r2SCAN ΔSCF on r2SCAN+rVV10 geometries run on hydroxylated wurtzite ZnO(0001) (5.6 bridging OH/nm²), surface O atom (bonded to H and Zn; accepting an H bond from O; 0.6 Å above the adsorbate-free surface's top heavy atom) beside intact adsorbed acetic acid, adsorbate coverage of 0.92 per nm² (remark: the slab has an unscreened polarization field; at best metastable, as a reacted form is lower; a bond of the surface opens) finished: final-state contribution to the O 1s core-level shift relative to the substrate peak = 1.37 eV